Task: estimate the HSE06 result for nitrogen incorporated in place of oxygen in the amorphous InGaZnO4 network (at an O site with original bond lengths of 1.85 and 1.86 Å (Ga–O) and 2.11 Å (Zn–O)) (remark: a learned potential made the glass; not checked against measurements, and a related check on crystals missed; a single hole may be bound too weakly; one site in one model).
Answer: Ec − ε(0/1-) 0.84 eV and acceptor ionization energy (0/1-) 1.54 eV

Task: estimate the HISS result for O2 as a molecular interstitial in an amorphous In2O3 matrix (site: beside a void, form at q = 0: triplet O2, metal bonds: none on the first O, In at 2.54 Å on the second O) (remark: a learned potential made the glass; not checked against measurements, and a related check on crystals missed; one site in one model).
Answer: Ec − ε(0/2-) 0.64 eV, Ec − ε(0/1-) 0.94 eV and Ec − ε(1-/2-) 0.33 eV

Task: estimate the r2SCAN result for interstitial O in amorphous In-Ga-Zn oxide (In:Ga:Zn = 3:2:1) (at a site where it rests at charge 0 as a peroxide ion, with O bonded to Ga at 1.86 Å, In at 2.18 Å, and O bonded to Ga at 2.16 Å, In at 2.17 Å) (remark: a learned potential made the glass; not checked against measurements, and a related check on crystals missed; a single hole may be bound too weakly; one site in one model; includes a lasting rearrangement of the glass).
Answer: Ec − ε(0/1-) 0.28 eV, Ec − ε(1-/2-) 0.61 eV, acceptor ionization energy (0/1-) 1.02 eV and ε(1-/2-) − Ev 0.68 eV

Task: estimate the DD-PBE0 result for H at an interstitial site in amorphous In-Ga-Zn oxide (In:Ga:Zn = 10:1:1 at. ratio) (sample average) (remark: a learned potential made the glass; not checked against measurements).
Answer: depth of the (+1/-1) level below the conduction band edge with each charge state at its most stable site and only the hydride counted at -1 -0.97 eV

Q: What does DD-PBE0 give for H at an interstitial site in amorphous In-Ga-Zn oxide (In:Ga:Zn = 1:3:2 at. ratio) (site average) (remark: a learned potential made the glass; not checked against measurements)?
A: The energy below the CB edge at which the +1 and -1 charge states have equal formation energies (only the hydride counted for -1) is -0.12 eV.

Q: What does HISS give for a substitutional H on an O site in amorphous indium zinc oxide (In/Zn = 5/1) (site average) (remark: a learned potential made the glass; not checked against measurements; leaves out sites that trap nothing, so probably too deep for the whole film; some of its traps are shallow in r2SCAN, and may ionise in a larger cell)?
A: The Ec − ε(1+/1-) is -0.80 eV and the CTL (+1/-1) depth from the CBM, including any downhill hop at each charge is -0.93 eV.

Task: estimate the DD-PBE0 result for fluorine incorporated in place of oxygen in the amorphous Ga2O3 network (Ga–O bond distances of 1.81, 1.89 and 1.90 Å at this oxygen site before the defect is introduced) (remark: a learned potential made the glass; not checked against measurements; one site in one model; the ion has left its site, so it's more like an interstitial near a neutral vacancy).
Answer: Ec − ε(1+/1-) 0.72 eV

Task: estimate the HISS result for F on O's site in amorphous In-Ga-Zn oxide (In:Ga:Zn = 1:3:6) (at an O site originally bonded to Ga at 1.83 Å, Zn at 2.04 Å, In at 2.13 Å) (remark: a learned potential made the glass; not checked against measurements; one site in one model).
Answer: Ec − ε(1+/1-) -0.23 eV

Task: estimate the HSE06 result for the F-for-O substitution in amorphous In-Ga oxide with 1 In to every 1 Ga (averaged over 3 sites where the replaced O was coordinated by 2 In and 1 Ga) (remark: a learned potential made the glass; not checked against measurements; some sites trap no further electrons; some of its traps are shallow in r2SCAN, and may ionise in a larger cell).
Answer: Ec − ε(1+/1-) -0.59 eV

Task: estimate the DD-PBE0 result for an interstitial O2 molecule in amorphous In-Ga oxide (In:Ga = 1:2) (at a site beside a void where it rests at charge 0 as a triplet O2 molecule, with O bonded to no metal, and O bonded to no metal) (remark: a learned potential made the glass; not checked against measurements, and a related check on crystals missed; one site in one model).
Answer: Ec − ε(0/2-) 1.38 eV, Ec − ε(0/1-) 1.54 eV and Ec − ε(1-/2-) 1.23 eV

Task: estimate the HISS result for O at an interstitial site in amorphous In-Ga-Zn oxide (In:Ga:Zn = 2:1:2 at. ratio) (at a site where it rests at charge 0 as a peroxide ion, with O bonded to Ga at 2.12 Å, In at 2.23 Å, and O bonded to Ga at 1.94 Å, Zn at 1.97 Å) (remark: a learned potential made the glass; not checked against measurements, and a related check on crystals missed; one site in one model).
Answer: Ec − ε(0/2-) 1.07 eV and ε(0/2-) − Ev 2.24 eV

Task: estimate the r2SCAN result for H at an interstitial site in amorphous In-Zn oxide (In:Zn = 1:1 at. ratio) (number of atoms: 162, sample index: 7) (remark: a learned potential made the glass; not checked against measurements; the RPA puts such levels lower in energy).
Answer: depth of the (+1/-1) level below the conduction band edge with each charge state at its most stable site and only the hydride counted at -1 -1.27 eV

Q: What does DD-PBE0 give for an interstitial O2 molecule in a-InZnO with In:Zn = 1:3 (averaged over sites lining the voids) (remark: a learned potential made the glass; not checked against measurements, and a related check on crystals missed)?
A: The Ec − ε(0/2-) is 0.84 eV, the Ec − ε(0/1-) is 1.07 eV and the Ec − ε(1-/2-) is 0.61 eV.

Q: What does HSE06 give for nitrogen incorporated in place of oxygen in an amorphous oxide of In, Ga and Zn in the atomic ratio 1:1:2 (O site with In–O bonds of 2.04 and 2.17 Å and Zn–O bonds of 2.07 and 2.10 Å before substitution) (remark: a learned potential made the glass; not checked against measurements, and a related check on crystals missed; a single hole may be bound too weakly; one site in one model)?
A: The donor ionization energy (1+/0) is 0.59 eV, the Ec − ε(0/1-) is 1.01 eV, the ε(1+/0) − Ev is 1.92 eV and the acceptor ionization energy (0/1-) is 1.50 eV.

Q: What does r2SCAN give for the N-for-O substitution in amorphous In-Ga oxide with 1 In to every 5 Ga (at an O site with original bond lengths of 1.85 and 1.86 Å (Ga–O) and 2.18 Å (In–O)) (remark: a learned potential made the glass; not checked against measurements, and a related check on crystals missed; the RPA puts such levels lower in energy; one site in one model)?
A: The Ec − ε(1+/1-) is 0.43 eV.

Q: What does r2SCAN give for a peroxo species hosting self-trapped holes (charge state +2) in amorphous In-Ga-Zn-O (cation composition 5:1:3) (in a few-Å radius around a VBM O site, initial first shell: 1 Zn at 1.89 Å and 3 In at 2.07, 2.24, 2.24 Å) (remark: a learned potential made the glass; not checked against measurements, and a related check on crystals missed; one site in one model; the holes would rather be in the valence band)?
A: The Ec − ε(2+/0) is 1.17 eV and the ε(2+/0) − Ev is -0.30 eV.